DFT results

| Crystal | Space group | System | Functional | Remark | Result |
|---|---|---|---|---|---|
| monoclinic HfO2 | P21/c | C on O's site next to W on Hf's site, charge +1, spin 1/2, on the O site with 4 Hf at a mean 2.20 Å, about C1 symmetry, nucleus: Hf with 6 O at 2.03 to 2.23 Å and 1 C at 2.44 Å, 2.44 Å from the atom with the most spin | hybrid DFT (HSE06) | this charge is never the stable one | Voronoi atomic spin population ρ 0.048 electrons; spin-up minus spin-down s occupation in the atom's PAW sphere 0.001 electrons; p-projected spin magnetization within the atom's PAW sphere 0.004 electrons; d-orbital spin population in the atom's PAW sphere 0.033 electrons |
| zinc blende InP | - | defect pair of a hydrogen interstitial defect and a vacancy on the phosphorus sublattice, charge +1, spin 1/2, about Cs symmetry, nucleus: In with 3 P at 2.56 to 2.60 Å, with the most spin | hybrid DFT (HSE06) | this charge is never the stable one | Voronoi atomic spin population ρ 0.411 electrons; spin-up minus spin-down s occupation in the atom's PAW sphere 0.108 electrons; p-projected spin magnetization within the atom's PAW sphere 0.208 electrons; d-orbital spin population in the atom's PAW sphere 0.001 electrons |
| diamond-cubic Ge | Fd-3m | In on Ge's site next to a vacancy of Ge, at the measured lattice, charge 0, spin 1/2, about C2h symmetry, nucleus: Ge with 3 Ge at 2.46 to 2.50 Å and 1 In at 2.87 Å, with the most spin, mean of 2 alike | r²SCAN on HSE06 geometries | probably depends on the cell's size; sensitive to the k-mesh | Voronoi atomic spin population ρ 0.132 electrons |
| 4H-SiC | - | defect pair of an oxygen interstitial defect and titanium on the silicon site, 4H polytype, charge +1, spin 1/2, on the quasi-cubic site of Si, about Cs symmetry, nucleus: Si with 4 C at 1.84 to 1.88 Å, 1.84 Å from the atom with the most spin, mean of 2 alike | r²SCAN on HSE06 geometries | - | Voronoi atomic spin population ρ 0.000 electrons |